{"compound": "BaO2", "space_group": "C2/m", "method": "r²SCAN", "highest Γ-point phonon frequency of the simulation cell [cm⁻¹]": 908.6}
{"compound": "Li2AgGa3O6", "space_group": "C2/m", "method": "PBEsol", "highest Γ-point phonon frequency of the simulation cell [cm⁻¹]": 693.3}
{"compound": "Cd4SeO3", "space_group": "P-43m", "method": "r²SCAN", "highest Γ-point phonon frequency of the simulation cell [cm⁻¹]": 418.2, "enthalpy of mixing ΔH_mix from the F-43m end members CdSe and CdO [meV per atom]": 75.96}
{"compound": "CaAs2", "space_group": "P21/m", "method": "SevenNet-l3i5 (machine-learned potential)", "highest Γ-point phonon frequency of the simulation cell [cm⁻¹]": 223.9}
{"compound": "HgMgGe2As4", "space_group": "I-4", "method": "optB88-vdW", "highest Γ-point phonon frequency of the simulation cell [cm⁻¹]": 296.6}
{"compound": "SnGeSi6", "space_group": "Pm", "method": "PET-MAD-S 1.6 (machine-learned potential)", "highest Γ-point phonon frequency of the simulation cell [cm⁻¹]": 496.0, "enthalpy of mixing ΔH_mix from the Pmm2 end members GeSi3 and SnSi3 [meV per atom]": 7.931}
{"compound": "ZrTiS3Se", "space_group": "Pm", "method": "HSE06+D3", "highest Γ-point phonon frequency of the simulation cell [cm⁻¹]": 361.8}
{"compound": "BiRbFr2H5F", "space_group": "I4mm", "method": "r²SCAN", "highest Γ-point phonon frequency of the simulation cell [cm⁻¹]": 1395}